First-principles data

According to r²SCAN, a vacancy of Ga in InGaZnO4 in P2/m (Ga and Zn ordered in rows, charge -3) (remark: such values missed their lab check, which had only other elements) has an average change in zinc 2p binding energy from its perfect-crystal value for 2 atoms 3.0 Å from the defect center (initial-state approximation) of -1.33 eV, an initial-state shift in Ga 2p core-electron binding energy (ΔCEBE) from its perfect-crystal value, for a single atom 3.0 Å from the defect center of -1.42 eV, an average change in zinc 2p binding energy from its perfect-crystal value for 4 atoms 3.3 Å from the defect center (initial-state approximation) of -1.12 eV, an average change in gallium 2p binding energy from its perfect-crystal value for 2 atoms 3.3 Å from the defect center (initial-state approximation) of -1.19 eV and an average change in indium 3d binding energy from its perfect-crystal value for 2 atoms 3.6 Å from the defect center (initial-state approximation) of -0.96 eV.